Ge4SnSiN8 (No. 82); DFT (PBE) (remark: doubtful); orientationally averaged effective hole mass (harmonic average) 1.490 m0
CdZnCl2Br2 (No. 8), 2D form, 2 layers; DFT-LDA; orientationally averaged effective hole mass (harmonic average) 0.773 m0
In4AlN5 (indium aluminum nitride) (No. 12); PBE+D3(BJ) (remark: doubtful); orientationally averaged effective hole mass (harmonic average) 0.521 m0
ScInN2 (scandium indium nitride) (No. 8); vdW-DF-cx; orientationally averaged effective hole mass (harmonic average) 0.695 m0
Mg2CdC3N6 (No. 12); DFT (PBEsol); orientationally averaged effective hole mass (harmonic average) 1.022 m0; G_Hill 27.83 GPa; polycrystalline Young's modulus (Hill) 76.46 GPa; highest phonon frequency at q = 0 for the cell used in the calculation 2107 cm^-1; energy of mixing ΔE_mix (reference states: MgCN2 and CdCN2, both in space group R-3m) 4.306 meV atom⁻¹; Poisson's ratio from the Hill-averaged bulk and shear moduli 0.374
InAlS3 (indium aluminum sulfide) (No. 8); revPBE+D3(BJ); orientationally averaged effective hole mass (harmonic average) 0.785 m0
Rb2KNaS6 (rubidium potassium sodium sulfide) (No. 8); DFT (PBEsol); orientationally averaged effective hole mass (harmonic average) 2.480 m0; G_Hill 9.39 GPa; polycrystalline Young's modulus (Hill) 24.23 GPa; highest phonon frequency at q = 0 for the cell used in the calculation 460.6 cm^-1; Poisson's ratio from the Hill-averaged bulk and shear moduli 0.290; longitudinal wave velocity of the polycrystalline aggregate 3.438 km s⁻¹
Ba4Sn3PbS8 (P1); DFT-LDA; orientationally averaged effective hole mass (harmonic average) 0.414 m0; energy of mixing ΔE_mix (reference states: BaSnS2 and BaPbS2, both in space group P21/c) 3.647 meV atom⁻¹
In4AlGaP2As4 (No. 1); DFT (PBEsol); orientationally averaged effective hole mass (harmonic average) 0.072 m0; G_Hill 32.80 GPa; polycrystalline Young's modulus (Hill) 84.09 GPa; highest phonon frequency at q = 0 for the cell used in the calculation 406.7 cm^-1; energy of mixing ΔE_mix (reference states: In2GaPAs2 and In2AlPAs2, both in space group Cm) 0.417 meV atom⁻¹
Cs6CuAgO2 (cesium copper silver oxide) (No. 187); DFT (PBEsol) (remark: doubtful); orientationally averaged effective hole mass (harmonic average) 1.491 m0
La2Zr2O7 pyrochlore; PW91 (remark: doubtful); orientationally averaged effective hole mass (harmonic average) 0.813 m0
Ga3Al2As3P2 (No. 8); DFT-LDA; orientationally averaged effective hole mass (harmonic average) 0.198 m0; energy of mixing ΔE_mix (reference states: Ga3Al2P5 and Ga3Al2As5, both in space group Cm) 8.040 meV atom⁻¹